Calculated properties

Within PET-OMat-S+D3(BJ) (machine-learned potential), InAlScYN4 (No. 25) is found to have a cell volume per atom of 11.8 Å3/atom.